First-principles data

* bismuth gallium oxide BiGaO$_3$ [No. 206]: DFT-r2SCAN net magnetic moment 0.00 μB per atom
* NaScSiO4 [Pnma]: DFT-HSE06 net magnetic moment 0.00 μB per atom
* thallium copper oxide TlCu$_2$O$_4$ [No. 88]: r2SCAN+U+rVV10 net magnetic moment 0.00 μB per atom
* NaBa$_2$La$_5$Zn$_{16}$Al$_8$ [No. 123]: r2SCAN+rVV10 net magnetic moment 0.00 μB per atom
* rhombohedral LaGaO$_3$: r2SCAN+U net magnetic moment 0.00 μB per atom
* cerium iron germanide CeFeGe$_2$ [No. 2]: DFT-r2SCAN net magnetic moment 0.00 μB per atom
* LaNiIrGaGe [No. 129]: DFT (LDA) net magnetic moment 0.00 μB per atom
* Sr2PdO3 [Immm]: r2SCAN+rVV10 net magnetic moment 0.00 μB per atom